Calculated properties

compound & space group & case & theory & remark & thin-film resistivity at 295 K (5 nm thick) [μΩ cm] & thin-film resistivity at 295 K (10 nm thick) [μΩ cm] & thin-film resistivity at 295 K (20 nm thick) [μΩ cm] \\
\hline
MgAl$_2$ & I4$_1$/amd & (110) single crystal, transport along [1$\bar{1}$0], fully diffuse surface scattering (p = 0) & r²SCAN + a Boltzmann size-effect model & not checked against measurements; its bulk resistivity comes from a calculation that missed its lab check & 13.1 & 9.42 & 7.36 \\
W2CoB2 & Immm & (111) top surface, current along [1-10], single crystal with fully diffuse surfaces & r²SCAN + a Boltzmann size-effect model & not checked against measurements; its bulk resistivity comes from a calculation that missed its lab check & 23.1 & 19.0 & 16.9 \\
Li2PtGa & F-43m & (111) top surface, current along [10-1], single crystal with fully diffuse surfaces & r²SCAN + a Boltzmann size-effect model & not checked against measurements; its bulk resistivity comes from a calculation that missed its lab check & 16.0 & 12.3 & 10.4 \\
NiAs-type PtBi & P6$_3$/mmc & (11$\bar{2}$0) single crystal, transport along [0001], fully diffuse surface scattering (p = 0) & r²SCAN + a Boltzmann size-effect model & not checked against measurements; its bulk resistivity comes from a calculation that missed its lab check & 30.9 & 22.6 & 18.1 \\